{"compound": "Li-Sc-Pd-Sn compound LiScPdSn", "space_group": "F4̄3m", "system": "(110) surface, thickness t = 4.6 Å", "method": "PBEsol", "work function [eV]": 3.11}
{"compound": "TiSn3S2Se6", "space_group": "P3m1", "system": "Al substituting for Ti, 1 in 4", "method": "HSE06+D3(BJ)", "remark": "doubtful: it includes the strain energy of another functional's geometry", "substitution energy [eV]": 2.00}